DFT results

Formula & Space group & Method & Mean atomic volume [A^3/atom] \\
\hline
AgCu$_2$GaSe$_4$ & I$\bar{4}$2m & PBEsol & 21.9 \\